Simulation summary

When V_O+H near the a-Al2O3/SnO(001) interface (2.7 Å into the SnO from interface 1) is calculated with HSE06+D3(BJ) (remark: one site in one model; one charge is only metastable; includes a wider rearrangement of the stack; its depth differs with its charge; this method missed its lab check), the (0/-1) charge transition level above the VBM of SnO is 0.82 eV.